Calculations on gaseous BMe3(NHMe2)⁺ (doublet, cation of: (dimethylamine)trimethylboron) with ωB97X-D3(BJ) yield a largest ∠C–B–N of 116 deg.